Simulation summary

PBE predicts that CaCdPb (P63mc) has a formation energy from the elements of -0.4 eV per atom.
r2SCAN gives Na6Pt3H10 (Fmmm) a formation energy from the elements of -0.4 eV per atom.